Computed values

WC run on Ti3Mo3CN5 (P3m1) finished: near-Fermi-level density of states (DOS, window half-width ≈ 0.4 eV) = 0.491 states/eV per atom
DFT (PBE) run on rubidium triiodide (I4/mmm) (remark: doubtful: it relaxed to a cell whose proportions differ from the given one's by over 8%) finished: softest optical mode frequency at q = 0 (negative if unstable) = -34.47 cm^-1